DFT results

## Zn2HgS2Te in I-4m2, no. 119, at 6 GPa
MACE-MPA-0+D3(BJ) (machine-learned potential) results
atomic volume: 22.5 A^3/atom

## Ag2In4BiSbTe4 in C222, no. 21
r2SCAN meta-GGA results
atomic volume: 35.1 A^3/atom

## 4H-GeC
GFN1-xTB (tight binding) results
atomic volume: 12.4 A^3/atom

## CH5NS2 in Pc, no. 7, at 4 GPa
HSE06+D3 results
atomic volume: 10.8 A^3/atom

## Pb6Sn4Se4TeS5 in Pm, no. 6
r2SCAN meta-GGA results
atomic volume: 28.2 A^3/atom

## LaYRe2CSi2 in Cm, no. 8
HSE06 hybrid DFT results
atomic volume: 18.0 A^3/atom

## Ti4CN3 in Cmmm, no. 65, -0.8% uniaxial strain along [010]
PET-OMAD-S (machine-learned potential) results
atomic volume: 9.4 A^3/atom

## Lu3PdNi2 in P4/mmm, no. 123, +2% biaxial strain in the (100) plane
DFT (PBEsol) results
atomic volume: 18.3 A^3/atom

## CaInAlSe4 in I-4, no. 82
SevenNet-l3i5+D3(BJ) (machine-learned potential) results
atomic volume: 27.9 A^3/atom

## Ca3SeO6 in R-3, no. 148
DFT (PBEsol) results
atomic volume: 12.2 A^3/atom

## D022 TiAl3
LAK results
atomic volume: 15.8 A^3/atom

## CaZn in Cmcm, no. 63
r2SCAN meta-GGA results
atomic volume: 26.2 A^3/atom

## Co2NiAg3 in P3m1, no. 156, -1% biaxial strain in the (0001) plane
EAM (force field) results
atomic volume: 14.2 A^3/atom

## pyrite-type PtO2
mBEEF results
atomic volume: 9.8 A^3/atom

## NbW7 in P4/mmm, no. 123, at 8 GPa
SevenNet-0 (machine-learned potential) results
atomic volume: 16.0 A^3/atom

## MgPt2Ga in Fm-3m, no. 225
HSE06 hybrid DFT results
atomic volume: 15.0 A^3/atom